Tl2Cu3PdF12 (C2)
functional: HSE06 hybrid DFT
magnitude of the largest Cu magnetic moment within atomic spheres: 0.83 μB

La18Ni12O41 (Cm)
functional: HSE06 hybrid DFT
magnitude of the largest Ni magnetic moment within atomic spheres: 1.64 μB
magnitude of the largest O magnetic moment within atomic spheres: 0.12 μB